Relaxed structures from a DFT study of Ar at the Σ5 (310)[001] symmetric tilt grain boundary in bcc Mo

They can include metastable forms and reference structures, such as a clean host or a free molecule. Learned potentials proposed many of the starting structures, and made any amorphous part.

A slab (ArMo130), relaxed in r2SCAN with the first 15 atoms held:
131
Lattice="7.8769 4.9818 0 -7.8769 4.9818 0 0 0 37.72" pbc="T T F"
Mo -1.161 1.522 17.173
Mo 1.989 1.522 17.173
Mo -2.737 6.504 17.173
Mo 0.414 6.504 17.173
Mo 3.565 6.504 17.173
Mo -4.721 4.457 18.357
Mo -1.57 4.457 18.357
Mo 1.581 4.457 18.357
Mo 4.732 4.457 18.357
Mo 0.005 9.439 18.357
Mo -1.973 1.498 19.564
Mo 1.178 1.498 19.564
Mo -3.548 6.48 19.564
Mo -0.397 6.48 19.564
Mo 2.754 6.48 19.564
Mo -2.823 3.407 6.493
Mo 0.328 3.407 6.493
Mo 3.478 3.407 6.493
Mo -1.248 8.389 6.493
Mo 1.903 8.389 6.493
Mo -1.251 1.571 7.282
Mo 1.9 1.571 7.282
Mo -2.826 6.553 7.282
Mo 0.324 6.553 7.282
Mo 3.475 6.553 7.282
Mo -4.403 4.505 8.245
Mo -1.252 4.505 8.245
Mo 1.898 4.505 8.245
Mo 5.049 4.505 8.245
Mo 0.323 9.487 8.245
Mo -2.825 2.498 9.289
Mo 0.326 2.498 9.289
Mo 3.477 2.498 9.289
Mo -1.249 7.48 9.289
Mo 1.901 7.48 9.289
Mo -5.977 5.487 10.256
Mo -2.826 5.487 10.256
Mo 0.325 5.487 10.256
Mo 3.476 5.487 10.256
Mo 6.626 5.487 10.256
Mo -4.399 3.505 11.27
Mo -1.248 3.505 11.27
Mo 1.903 3.505 11.27
Mo 5.053 3.505 11.27
Mo 0.327 8.486 11.27
Mo 0.321 1.515 12.264
Mo -4.405 6.497 12.265
Mo -1.255 6.497 12.265
Mo 1.896 6.497 12.265
Mo 5.047 6.497 12.264
Mo -5.981 4.505 13.257
Mo -2.83 4.505 13.257
Mo 0.32 4.505 13.257
Mo 3.471 4.505 13.257
Mo 6.622 4.505 13.257
Mo -1.252 2.519 14.249
Mo 1.898 2.519 14.249
Mo -2.828 7.501 14.249
Mo 0.323 7.501 14.249
Mo 3.474 7.501 14.249
Mo 0.328 0.51 15.247
Mo -4.398 5.492 15.247
Mo -1.248 5.492 15.247
Mo 1.903 5.492 15.247
Mo 5.054 5.492 15.247
Mo -2.84 3.52 16.249
Mo 0.31 3.52 16.249
Mo 3.461 3.52 16.249
Mo -1.265 8.501 16.249
Mo 1.886 8.501 16.249
Mo -3.456 3.493 20.467
Mo -0.305 3.493 20.467
Mo 2.846 3.493 20.467
Mo -1.88 8.475 20.467
Mo 1.27 8.475 20.467
Mo -0.319 0.48 21.474
Mo -5.045 5.462 21.474
Mo -1.894 5.462 21.474
Mo 1.256 5.462 21.474
Mo 4.407 5.462 21.474
Mo -1.888 2.494 22.485
Mo 1.263 2.494 22.485
Mo -3.463 7.476 22.485
Mo -0.313 7.476 22.485
Mo 2.838 7.476 22.485
Mo -6.61 4.479 23.461
Mo -3.459 4.479 23.462
Mo -0.308 4.479 23.461
Mo 2.842 4.479 23.461
Mo 5.993 4.479 23.461
Mo -0.309 1.489 24.46
Mo -5.035 6.471 24.459
Mo -1.885 6.471 24.459
Mo 1.266 6.47 24.46
Mo 4.417 6.471 24.46
Mo -5.042 3.486 25.462
Mo -1.892 3.486 25.462
Mo 1.259 3.486 25.462
Mo 4.41 3.486 25.463
Mo -0.316 8.468 25.462
Mo -6.617 5.472 26.452
Mo -3.466 5.472 26.452
Mo -0.316 5.472 26.452
Mo 2.835 5.473 26.452
Mo 5.986 5.473 26.452
Mo -3.462 2.471 27.464
Mo -0.311 2.473 27.462
Mo 2.84 2.473 27.461
Mo -1.886 7.455 27.461
Mo 1.265 7.455 27.462
Mo -5.036 4.467 28.43
Mo -1.886 4.467 28.43
Mo 1.266 4.468 28.43
Mo 4.416 4.47 28.431
Mo -0.311 9.45 28.43
Mo -1.889 1.491 29.482
Mo 1.262 1.494 29.473
Mo -3.462 6.476 29.474
Mo -0.309 6.475 29.473
Mo 2.843 6.473 29.482
Mo -3.467 3.543 30.436
Mo -0.317 3.539 30.436
Mo 2.838 3.543 30.442
Mo -1.894 8.525 30.442
Mo 1.26 8.521 30.436
Mo -0.301 0.397 31.225
Mo -5.035 5.38 31.225
Mo -1.889 5.38 31.225
Mo 1.254 5.378 31.225
Mo 4.415 5.363 31.255
Ar 4.417 6.069 34.124

A slab (ArMo130), relaxed in r2SCAN with the first 15 atoms held:
131
Lattice="7.8769 4.9818 0 -7.8769 4.9818 0 0 0 37.72" pbc="T T F"
Mo -1.161 1.522 17.173
Mo 1.989 1.522 17.173
Mo -2.737 6.504 17.173
Mo 0.414 6.504 17.173
Mo 3.565 6.504 17.173
Mo -4.721 4.457 18.357
Mo -1.57 4.457 18.357
Mo 1.581 4.457 18.357
Mo 4.732 4.457 18.357
Mo 0.005 9.439 18.357
Mo -1.973 1.498 19.564
Mo 1.178 1.498 19.564
Mo -3.548 6.48 19.564
Mo -0.397 6.48 19.564
Mo 2.754 6.48 19.564
Ar -2.845 4.09 3.588
Mo -2.824 3.392 6.466
Mo 0.337 3.407 6.495
Mo 3.48 3.41 6.496
Mo -1.251 8.392 6.496
Mo 1.892 8.389 6.496
Mo -1.255 1.573 7.278
Mo 1.9 1.569 7.283
Mo -2.827 6.555 7.283
Mo 0.322 6.551 7.283
Mo 3.477 6.555 7.278
Mo -4.401 4.503 8.24
Mo -1.257 4.503 8.24
Mo 1.895 4.505 8.249
Mo 5.049 4.506 8.248
Mo 0.324 9.487 8.249
Mo -2.826 2.5 9.289
Mo 0.325 2.498 9.29
Mo 3.476 2.497 9.29
Mo -1.25 7.479 9.29
Mo 1.901 7.48 9.29
Mo -5.977 5.487 10.257
Mo -2.827 5.484 10.254
Mo 0.324 5.486 10.257
Mo 3.475 5.487 10.257
Mo 6.626 5.487 10.257
Mo -4.4 3.505 11.27
Mo -1.249 3.505 11.27
Mo 1.902 3.505 11.27
Mo 5.053 3.504 11.27
Mo 0.327 8.486 11.27
Mo 0.32 1.515 12.265
Mo -4.406 6.496 12.264
Mo -1.255 6.496 12.265
Mo 1.896 6.497 12.265
Mo 5.046 6.496 12.264
Mo -5.982 4.505 13.257
Mo -2.831 4.505 13.257
Mo 0.32 4.505 13.257
Mo 3.471 4.505 13.257
Mo 6.621 4.505 13.257
Mo -1.253 2.519 14.248
Mo 1.898 2.519 14.249
Mo -2.828 7.501 14.248
Mo 0.323 7.501 14.249
Mo 3.473 7.501 14.248
Mo 0.328 0.51 15.247
Mo -4.398 5.492 15.247
Mo -1.248 5.492 15.247
Mo 1.903 5.492 15.247
Mo 5.054 5.492 15.247
Mo -2.84 3.519 16.249
Mo 0.31 3.52 16.249
Mo 3.461 3.519 16.249
Mo -1.265 8.501 16.249
Mo 1.886 8.501 16.249
Mo -3.456 3.493 20.467
Mo -0.305 3.493 20.467
Mo 2.846 3.493 20.467
Mo -1.881 8.475 20.467
Mo 1.27 8.475 20.467
Mo -0.319 0.481 21.474
Mo -5.045 5.462 21.474
Mo -1.894 5.462 21.474
Mo 1.256 5.462 21.474
Mo 4.407 5.462 21.474
Mo -1.888 2.494 22.485
Mo 1.263 2.494 22.485
Mo -3.464 7.476 22.485
Mo -0.313 7.476 22.485
Mo 2.838 7.476 22.485
Mo -6.61 4.479 23.461
Mo -3.459 4.479 23.461
Mo -0.308 4.479 23.461
Mo 2.842 4.479 23.461
Mo 5.993 4.479 23.461
Mo -0.309 1.489 24.459
Mo -5.035 6.47 24.459
Mo -1.884 6.471 24.459
Mo 1.266 6.471 24.459
Mo 4.417 6.471 24.459
Mo -5.042 3.486 25.462
Mo -1.892 3.486 25.462
Mo 1.259 3.486 25.462
Mo 4.41 3.486 25.462
Mo -0.316 8.468 25.462
Mo -6.617 5.472 26.452
Mo -3.466 5.472 26.452
Mo -0.315 5.472 26.452
Mo 2.835 5.472 26.452
Mo 5.986 5.472 26.452
Mo -3.461 2.472 27.462
Mo -0.311 2.472 27.462
Mo 2.84 2.472 27.462
Mo -1.886 7.454 27.462
Mo 1.265 7.454 27.462
Mo -5.036 4.468 28.431
Mo -1.886 4.468 28.431
Mo 1.265 4.468 28.43
Mo 4.416 4.468 28.431
Mo -0.31 9.45 28.431
Mo -1.886 1.493 29.476
Mo 1.265 1.493 29.476
Mo -3.462 6.475 29.476
Mo -0.311 6.475 29.476
Mo 2.84 6.475 29.476
Mo -3.467 3.54 30.438
Mo -0.316 3.54 30.438
Mo 2.835 3.54 30.438
Mo -1.891 8.522 30.438
Mo 1.26 8.522 30.438
Mo -0.311 0.396 31.228
Mo -5.037 5.377 31.228
Mo -1.887 5.377 31.228
Mo 1.264 5.377 31.228
Mo 4.415 5.377 31.228

A slab (ArMo129), relaxed in r2SCAN with the first 15 atoms held:
130
Lattice="7.8769 4.9818 0 -7.8769 4.9818 0 0 0 37.72" pbc="T T F"
Mo -1.161 1.522 17.173
Mo 1.989 1.522 17.173
Mo -2.737 6.504 17.173
Mo 0.414 6.504 17.173
Mo 3.565 6.504 17.173
Mo -4.721 4.457 18.357
Mo -1.57 4.457 18.357
Mo 1.581 4.457 18.357
Mo 4.732 4.457 18.357
Mo 0.005 9.439 18.357
Mo -1.973 1.498 19.564
Mo 1.178 1.498 19.564
Mo -3.548 6.48 19.564
Mo -0.397 6.48 19.564
Mo 2.754 6.48 19.564
Mo -2.823 3.407 6.493
Mo 0.328 3.407 6.493
Mo 3.479 3.407 6.493
Mo -1.247 8.389 6.493
Mo 1.903 8.389 6.492
Mo -1.251 1.571 7.282
Mo 1.9 1.571 7.282
Mo -2.826 6.553 7.282
Mo 0.325 6.553 7.282
Mo 3.475 6.553 7.282
Mo -4.403 4.505 8.245
Mo -1.252 4.505 8.245
Mo 1.899 4.505 8.245
Mo 5.05 4.505 8.245
Mo 0.324 9.487 8.246
Mo -2.825 2.498 9.289
Mo 0.326 2.498 9.289
Mo 3.477 2.498 9.289
Mo -1.249 7.48 9.289
Mo 1.902 7.48 9.289
Mo -5.976 5.487 10.256
Mo -2.826 5.487 10.256
Mo 0.325 5.486 10.256
Mo 3.476 5.487 10.256
Mo 6.627 5.487 10.256
Mo -4.399 3.505 11.27
Mo -1.248 3.505 11.27
Mo 1.903 3.505 11.27
Mo 5.054 3.505 11.27
Mo 0.327 8.487 11.27
Mo 0.321 1.515 12.264
Mo -4.405 6.497 12.264
Mo -1.254 6.497 12.264
Mo 1.896 6.497 12.265
Mo 5.047 6.497 12.265
Mo -5.981 4.506 13.257
Mo -2.83 4.506 13.257
Mo 0.321 4.506 13.257
Mo 3.471 4.506 13.257
Mo 6.622 4.506 13.257
Mo -1.252 2.52 14.249
Mo 1.898 2.519 14.249
Mo -2.828 7.501 14.249
Mo 0.323 7.501 14.248
Mo 3.474 7.502 14.248
Mo 0.328 0.51 15.246
Mo -4.398 5.493 15.246
Mo -1.247 5.493 15.247
Mo 1.904 5.492 15.247
Mo 5.055 5.492 15.246
Mo -2.84 3.52 16.25
Mo 0.31 3.519 16.249
Mo 3.461 3.519 16.248
Mo -1.265 8.502 16.249
Mo 1.886 8.501 16.249
Mo -3.455 3.493 20.469
Mo -0.304 3.494 20.47
Mo 2.846 3.494 20.468
Mo -1.881 8.476 20.466
Mo 1.269 8.476 20.47
Mo -0.318 0.481 21.474
Mo -5.043 5.464 21.476
Mo -1.895 5.464 21.473
Mo 1.255 5.463 21.477
Mo 4.406 5.464 21.475
Mo -1.889 2.496 22.488
Mo 1.261 2.494 22.48
Mo -3.464 7.476 22.486
Mo -0.312 7.476 22.485
Mo 2.838 7.476 22.48
Mo -6.613 4.481 23.463
Mo -3.463 4.477 23.465
Mo -0.308 4.477 23.465
Mo 2.843 4.481 23.462
Mo 5.992 4.476 23.462
Mo -0.31 1.484 24.453
Mo -5.036 6.474 24.465
Mo -1.886 6.47 24.458
Mo 1.264 6.474 24.465
Mo 4.416 6.466 24.456
Mo -5.041 3.485 25.453
Mo -1.893 3.486 25.481
Mo 1.254 3.486 25.453
Mo 4.411 3.486 25.464
Mo -0.32 8.467 25.464
Mo -6.616 5.475 26.459
Mo -3.461 5.469 26.452
Mo -0.326 5.471 26.453
Mo 2.831 5.474 26.459
Mo 5.984 5.474 26.456
Mo -3.463 2.481 27.43
Mo -0.313 2.482 27.426
Mo 2.846 2.468 27.462
Mo -1.888 7.447 27.47
Mo 1.256 7.448 27.465
Mo -5.026 4.449 28.426
Mo 1.252 4.452 28.423
Mo 4.417 4.479 28.429
Mo -0.316 9.458 28.427
Mo -1.888 4.482 28.5
Mo -1.89 1.496 29.492
Mo 1.274 1.5 29.484
Mo -3.471 6.475 29.452
Mo -0.3 6.472 29.462
Mo 2.826 6.482 29.491
Mo -3.551 3.519 30.337
Mo -0.233 3.517 30.338
Mo 2.862 3.553 30.418
Mo -1.893 8.517 30.431
Mo 1.225 8.534 30.414
Mo -0.354 0.37 31.239
Mo 1.274 5.424 31.224
Mo 4.46 5.359 31.239
Mo -5.067 5.452 31.2
Ar 0.806 5.939 34.043

A slab (ArMo130), relaxed in r2SCAN with the first 15 atoms held:
131
Lattice="7.8769 4.9818 0 -7.8769 4.9818 0 0 0 37.72" pbc="T T F"
Mo -1.161 1.522 17.173
Mo 1.989 1.522 17.173
Mo -2.737 6.504 17.173
Mo 0.414 6.504 17.173
Mo 3.565 6.504 17.173
Mo -4.721 4.457 18.357
Mo -1.57 4.457 18.357
Mo 1.581 4.457 18.357
Mo 4.732 4.457 18.357
Mo 0.005 9.439 18.357
Mo -1.973 1.498 19.564
Mo 1.178 1.498 19.564
Mo -3.548 6.48 19.564
Mo -0.397 6.48 19.564
Mo 2.754 6.48 19.564
Mo -2.823 3.407 6.492
Mo 0.327 3.407 6.492
Mo 3.478 3.407 6.492
Mo -1.248 8.389 6.492
Mo 1.903 8.389 6.492
Mo -1.251 1.571 7.282
Mo 1.9 1.571 7.282
Mo -2.827 6.553 7.282
Mo 0.324 6.553 7.282
Mo 3.475 6.553 7.282
Mo -4.403 4.505 8.245
Mo -1.253 4.505 8.245
Mo 1.898 4.505 8.245
Mo 5.049 4.505 8.245
Mo 0.323 9.487 8.245
Mo -2.825 2.498 9.289
Mo 0.326 2.498 9.289
Mo 3.477 2.498 9.289
Mo -1.25 7.48 9.289
Mo 1.901 7.48 9.289
Mo -5.977 5.486 10.256
Mo -2.826 5.486 10.256
Mo 0.325 5.486 10.256
Mo 3.475 5.486 10.256
Mo 6.626 5.486 10.256
Mo -4.399 3.505 11.27
Mo -1.248 3.505 11.27
Mo 1.902 3.505 11.27
Mo 5.053 3.505 11.27
Mo 0.327 8.486 11.27
Mo 0.321 1.515 12.264
Mo -4.406 6.497 12.264
Mo -1.255 6.497 12.264
Mo 1.896 6.497 12.264
Mo 5.047 6.497 12.264
Mo -5.981 4.505 13.257
Mo -2.831 4.505 13.257
Mo 0.32 4.505 13.257
Mo 3.471 4.505 13.257
Mo 6.622 4.505 13.257
Mo -1.252 2.519 14.248
Mo 1.898 2.519 14.249
Mo -2.828 7.501 14.249
Mo 0.323 7.501 14.248
Mo 3.474 7.501 14.249
Mo 0.328 0.51 15.247
Mo -4.398 5.492 15.247
Mo -1.248 5.492 15.247
Mo 1.903 5.492 15.247
Mo 5.054 5.492 15.247
Mo -2.84 3.52 16.249
Mo 0.31 3.52 16.249
Mo 3.461 3.519 16.249
Mo -1.265 8.501 16.249
Mo 1.886 8.501 16.249
Mo -3.456 3.493 20.467
Mo -0.305 3.493 20.467
Mo 2.846 3.493 20.467
Mo -1.88 8.475 20.467
Mo 1.27 8.475 20.467
Mo -0.319 0.48 21.474
Mo -5.045 5.462 21.474
Mo -1.894 5.462 21.474
Mo 1.257 5.462 21.474
Mo 4.407 5.462 21.474
Mo -1.888 2.494 22.485
Mo 1.263 2.494 22.485
Mo -3.463 7.476 22.485
Mo -0.312 7.476 22.485
Mo 2.838 7.476 22.485
Mo -6.61 4.479 23.461
Mo -3.459 4.479 23.461
Mo -0.308 4.479 23.462
Mo 2.843 4.479 23.461
Mo 5.993 4.479 23.461
Mo -0.309 1.489 24.46
Mo -5.035 6.47 24.46
Mo -1.884 6.471 24.459
Mo 1.266 6.471 24.459
Mo 4.418 6.471 24.46
Mo -5.042 3.486 25.462
Mo -1.891 3.486 25.462
Mo 1.259 3.486 25.462
Mo 4.41 3.486 25.462
Mo -0.316 8.468 25.463
Mo -6.617 5.473 26.452
Mo -3.466 5.472 26.452
Mo -0.315 5.472 26.452
Mo 2.836 5.472 26.452
Mo 5.986 5.473 26.452
Mo -3.461 2.473 27.462
Mo -0.31 2.471 27.464
Mo 2.84 2.473 27.462
Mo -1.886 7.455 27.461
Mo 1.265 7.455 27.461
Mo -5.037 4.468 28.43
Mo -1.885 4.467 28.43
Mo 1.265 4.467 28.43
Mo 4.417 4.468 28.43
Mo -0.31 9.452 28.431
Mo -1.883 1.492 29.482
Mo 1.262 1.492 29.482
Mo -3.463 6.475 29.473
Mo -0.31 6.476 29.474
Mo 2.842 6.475 29.473
Mo -3.465 3.539 30.437
Mo -0.315 3.543 30.436
Mo 2.835 3.539 30.436
Mo -1.888 8.525 30.442
Mo 1.258 8.525 30.442
Mo -5.027 5.377 31.225
Mo -1.884 5.38 31.225
Mo 1.263 5.381 31.225
Mo 4.406 5.377 31.225
Mo -0.311 0.382 31.254
Ar -0.309 1.087 34.13

A slab (ArMo130), relaxed in r2SCAN with the first 15 atoms held:
131
Lattice="7.8769 4.9818 0 -7.8769 4.9818 0 0 0 37.72" pbc="T T F"
Mo -1.161 1.522 17.173
Mo 1.989 1.522 17.173
Mo -2.737 6.504 17.173
Mo 0.414 6.504 17.173
Mo 3.565 6.504 17.173
Mo -4.721 4.457 18.357
Mo -1.57 4.457 18.357
Mo 1.581 4.457 18.357
Mo 4.732 4.457 18.357
Mo 0.005 9.439 18.357
Mo -1.973 1.498 19.564
Mo 1.178 1.498 19.564
Mo -3.548 6.48 19.564
Mo -0.397 6.48 19.564
Mo 2.754 6.48 19.564
Mo -2.823 3.407 6.492
Mo 0.327 3.407 6.492
Mo 3.478 3.407 6.492
Mo -1.248 8.389 6.492
Mo 1.903 8.389 6.492
Mo -1.251 1.571 7.282
Mo 1.9 1.571 7.282
Mo -2.827 6.553 7.282
Mo 0.324 6.553 7.282
Mo 3.475 6.553 7.282
Mo -4.403 4.505 8.245
Mo -1.252 4.505 8.245
Mo 1.898 4.505 8.245
Mo 5.049 4.505 8.245
Mo 0.323 9.487 8.245
Mo -2.825 2.498 9.289
Mo 0.326 2.498 9.289
Mo 3.477 2.498 9.289
Mo -1.25 7.48 9.289
Mo 1.901 7.48 9.289
Mo -5.977 5.487 10.256
Mo -2.826 5.487 10.256
Mo 0.325 5.487 10.256
Mo 3.475 5.487 10.256
Mo 6.626 5.487 10.256
Mo -4.399 3.505 11.27
Mo -1.248 3.505 11.27
Mo 1.902 3.505 11.27
Mo 5.053 3.505 11.27
Mo 0.327 8.487 11.27
Mo 0.321 1.515 12.264
Mo -4.406 6.497 12.264
Mo -1.255 6.497 12.264
Mo 1.896 6.497 12.264
Mo 5.047 6.497 12.264
Mo -5.981 4.505 13.257
Mo -2.831 4.505 13.257
Mo 0.32 4.505 13.257
Mo 3.471 4.506 13.257
Mo 6.622 4.505 13.257
Mo -1.252 2.519 14.249
Mo 1.898 2.519 14.249
Mo -2.828 7.501 14.249
Mo 0.323 7.501 14.248
Mo 3.474 7.501 14.249
Mo 0.328 0.51 15.247
Mo -4.398 5.492 15.247
Mo -1.248 5.492 15.247
Mo 1.903 5.492 15.247
Mo 5.054 5.492 15.247
Mo -2.84 3.52 16.249
Mo 0.31 3.52 16.249
Mo 3.461 3.52 16.249
Mo -1.265 8.501 16.249
Mo 1.886 8.501 16.249
Mo -3.456 3.494 20.467
Mo -0.305 3.493 20.467
Mo 2.846 3.494 20.467
Mo -1.88 8.475 20.467
Mo 1.271 8.475 20.467
Mo -0.319 0.481 21.474
Mo -5.045 5.462 21.474
Mo -1.894 5.463 21.474
Mo 1.257 5.463 21.474
Mo 4.408 5.463 21.474
Mo -1.887 2.494 22.485
Mo 1.264 2.494 22.485
Mo -3.463 7.476 22.485
Mo -0.312 7.476 22.485
Mo 2.839 7.476 22.485
Mo -6.609 4.48 23.461
Mo -3.458 4.48 23.461
Mo -0.307 4.479 23.461
Mo 2.844 4.479 23.462
Mo 5.994 4.479 23.461
Mo -0.308 1.489 24.46
Mo -5.034 6.471 24.46
Mo -1.883 6.471 24.46
Mo 1.268 6.471 24.459
Mo 4.418 6.471 24.459
Mo -5.041 3.487 25.463
Mo -1.89 3.487 25.462
Mo 1.261 3.487 25.462
Mo 4.411 3.487 25.462
Mo -0.315 8.469 25.462
Mo -6.615 5.473 26.452
Mo -3.465 5.473 26.452
Mo -0.314 5.473 26.452
Mo 2.837 5.472 26.452
Mo 5.988 5.473 26.452
Mo -3.46 2.474 27.461
Mo -0.308 2.473 27.462
Mo 2.842 2.471 27.464
Mo -1.885 7.455 27.462
Mo 1.266 7.455 27.461
Mo -5.035 4.47 28.431
Mo -1.884 4.469 28.43
Mo 1.267 4.467 28.43
Mo 4.418 4.467 28.43
Mo -0.308 9.451 28.43
Mo -1.882 1.494 29.473
Mo 1.27 1.492 29.482
Mo -3.463 6.474 29.482
Mo -0.311 6.476 29.473
Mo 2.842 6.477 29.474
Mo -3.467 3.544 30.442
Mo -0.313 3.539 30.436
Mo 2.837 3.543 30.436
Mo -1.89 8.521 30.436
Mo 1.264 8.525 30.442
Mo -0.319 0.396 31.225
Mo -1.875 5.378 31.225
Mo 1.268 5.381 31.225
Mo 4.415 5.381 31.224
Mo -5.035 5.363 31.254
Ar -5.027 6.067 34.131
